DFT results

When GeSi13 [Cm, no. 8] (-1.6% strain applied along the [010] axis) is calculated with GFN1-xTB (tight binding) (remark: doubtful: the gap is so narrow that the bands may be inverted), the mean electron mass is 0.35 electron masses.

We ran AM05 on ordered Sr0.5Ca0.5O [P-3m1, no. 164] (P-3m1-type order, 12% pairs of dissimilar atoms) (remark: doubtful: it includes the strain energy of another functional's geometry) and found that its energy relative to the P-3m1 order with 25% unlike pairs is 0.618 meV/atom.

When C12H12S4 [C2/m, no. 12] (under 4.5 GPa pressure) is calculated with HSE06+D3, the theoretical band gap is 2.7 eV.

When Ni2PtAl3 [Cmmm] is calculated with DFT-PBEsol, the density of states within about 0.2 eV of the Fermi level is 0.389 states/eV per atom.

We ran DFT-PBEsol on Sc3Sb2Te [P63/mmc, no. 194] and found that its energy of formation is -1.1 eV per atom.

When MgGa2SnN4 [Fmm2, no. 42] is calculated with vdW-DF, the theoretical band gap is 1.5 eV.

We ran DFT-PBEsol on Mg2Zn3S4Se [I-4m2, no. 119] and found that its static permittivity is 8.

When Cu4In4Se7S [Imm2] (-2.4% uniaxial strain along [010]) is calculated with DFT-r2SCAN, the energy relative to the unstrained cell is 3.298 meV/atom and the uniaxial stress, positive in tension is -1.755 GPa.